According to r2SCAN+rVV10, a substrate-free alpha-Al2O3 film (R-3c corundum) with (10-10) orientation and 8 layers of cations (indices based on a 4.8 × 4.8 × 13.0 Å unit cell, bare surfaces) (remark: not checked against measurements) has a surface stress component parallel to the 4.75 Å lattice vector (positive = tensile) of 2.79 N/m, an in-plane surface stress normal to the 4.75 Å lattice vector (positive = tensile) of 4.66 N/m and an absolute shear surface stress along the 4.75 Å lattice vector of 0.00 N/m.